First-principles data

## SrCaMn2O6 [No. 121]
r2SCAN+U results
zz component of the Sr electric-field-gradient tensor in its principal axis system: -3.51 ×10²¹ V/m²
Sr-site field-gradient asymmetry parameter: 0.00
Sr NQCC (absolute value): 25.9 MHz
highest zero-field quadrupole resonance frequency of the Sr nuclei: 4.32 MHz
zz component of the Ca electric-field-gradient tensor in its principal axis system: -2.09 ×10²¹ V/m²
Ca-site field-gradient asymmetry parameter: 0.00

## Ba2BiSbO6 [No. 148]
DFT-r2SCAN results
zz component of the O electric-field-gradient tensor in its principal axis system: 9.23 ×10²¹ V/m²
O-site field-gradient asymmetry parameter: 0.04
O NQCC (absolute value): 5.71 MHz
highest zero-field quadrupole resonance frequency of the O nuclei: 1.71 MHz

## CaRhIn4 [Pmma]
DFT-r2SCAN results
zz component of the Ca electric-field-gradient tensor in its principal axis system: -2.25 ×10²¹ V/m²
Ca-site field-gradient asymmetry parameter: 0.69
Ca NQCC (absolute value): 2.22 MHz
highest zero-field quadrupole resonance frequency of the Ca nuclei: 0.452 MHz

## BaCaF5 [No. 47]
DFT-r2SCAN results
zz component of the Ca electric-field-gradient tensor in its principal axis system: 1.28 ×10²¹ V/m²
Ca-site field-gradient asymmetry parameter: 0.30
Ca NQCC (absolute value): 1.26 MHz
highest zero-field quadrupole resonance frequency of the Ca nuclei: 0.268 MHz

## Er2ReC2 [Pnma]
DFT-r2SCAN results
zz component of the Re electric-field-gradient tensor in its principal axis system: -46.4 ×10²¹ V/m²
Re-site field-gradient asymmetry parameter: 0.66
Re NQCC (absolute value): 2175 MHz
highest zero-field quadrupole resonance frequency of the Re nuclei: 609 MHz

## MgFeGa [P4/nmm]
DFT-r2SCAN results
zz component of the Mg electric-field-gradient tensor in its principal axis system: -1.02 ×10²¹ V/m²
Mg-site field-gradient asymmetry parameter: 0.00
Mg NQCC (absolute value): 4.89 MHz
highest zero-field quadrupole resonance frequency of the Mg nuclei: 1.47 MHz
zz component of the Fe electric-field-gradient tensor in its principal axis system: 1.37 ×10²¹ V/m²
Fe-site field-gradient asymmetry parameter: 0.00

## Cd2OBrF [No. 12]
DFT-r2SCAN results
zz component of the O electric-field-gradient tensor in its principal axis system: -3.23 ×10²¹ V/m²
O-site field-gradient asymmetry parameter: 0.86
O NQCC (absolute value): 2.00 MHz
highest zero-field quadrupole resonance frequency of the O nuclei: 0.542 MHz
zz component of the Br electric-field-gradient tensor in its principal axis system: -5.47 ×10²¹ V/m²
Br-site field-gradient asymmetry parameter: 0.74

## KZn2TlSb2 [No. 164]
r2SCAN+rVV10 results
zz component of the K electric-field-gradient tensor in its principal axis system: -0.67 ×10²¹ V/m²
K-site field-gradient asymmetry parameter: 0.00
K NQCC (absolute value): 0.970 MHz
highest zero-field quadrupole resonance frequency of the K nuclei: 0.485 MHz
zz component of the Zn electric-field-gradient tensor in its principal axis system: 10.9 ×10²¹ V/m²
Zn-site field-gradient asymmetry parameter: 0.00

## Y2Ir4AlGe3 [No. 115]
DFT-r2SCAN results
zz component of the Y electric-field-gradient tensor in its principal axis system: 3.03 ×10²¹ V/m²
Y-site field-gradient asymmetry parameter: 0.45
zz component of the Al electric-field-gradient tensor in its principal axis system: -1.07 ×10²¹ V/m²
Al-site field-gradient asymmetry parameter: 0.00
Al NQCC (absolute value): 3.80 MHz
highest zero-field quadrupole resonance frequency of the Al nuclei: 1.14 MHz

## RaCo2(PO4)2·H2O [No. 5]
r2SCAN+U results
zz component of the Ra electric-field-gradient tensor in its principal axis system: 12.1 ×10²¹ V/m²
Ra-site field-gradient asymmetry parameter: 0.85
zz component of the Co electric-field-gradient tensor in its principal axis system: -7.70 ×10²¹ V/m²
Co-site field-gradient asymmetry parameter: 0.26
Co NQCC (absolute value): 78.2 MHz
highest zero-field quadrupole resonance frequency of the Co nuclei: 16.6 MHz

## Sr3TeO4I2 [No. 38]
DFT-r2SCAN results
zz component of the Te electric-field-gradient tensor in its principal axis system: -39.3 ×10²¹ V/m²
Te-site field-gradient asymmetry parameter: 0.00
zz component of the O electric-field-gradient tensor in its principal axis system: 9.87 ×10²¹ V/m²
O-site field-gradient asymmetry parameter: 0.44
O NQCC (absolute value): 6.11 MHz
highest zero-field quadrupole resonance frequency of the O nuclei: 1.77 MHz

## Ba5Bi2Sb [No. 55]
r2SCAN+rVV10 results
zz component of the Bi electric-field-gradient tensor in its principal axis system: 10.0 ×10²¹ V/m²
Bi-site field-gradient asymmetry parameter: 0.03
Bi NQCC (absolute value): 102 MHz
highest zero-field quadrupole resonance frequency of the Bi nuclei: 17.0 MHz
zz component of the Sb electric-field-gradient tensor in its principal axis system: 13.9 ×10²¹ V/m²
Sb-site field-gradient asymmetry parameter: 0.34